DFT results

When the reaction RuCl4* + BH2* → RuCl3* + BH2Cl* on Ru(0001) is calculated with RPBE//rev-vdW-DF2 (remark: this method puts whole depositions too far uphill), the reaction energy with each species adsorbed separately is 0.18 eV. When the reaction Mo((CH3)3CN)2(C2H5)Cl* + H* → Mo((CH3)3CN)2Cl* + C2H6* on Mo(110) is calculated with RPBE//rev-vdW-DF2 (remark: this method puts whole depositions too far uphill; a bond is so stretched that an adsorbate may be little more than its pieces), the reaction energy with each species adsorbed separately is 0.00 eV.